Computed values

PBEsol predicts that Zr4C2SbTe in P-6m2 (remark: doubtful: the average over energy may be far from the value at the Fermi level itself, and can even change the other way) has a density of states within about 0.2 eV of the Fermi level of 0.384 states/eV per atom.
optPBE-vdW gives Y2Co2SiGe in No. 74 a volume of 17.9 Å³/atom.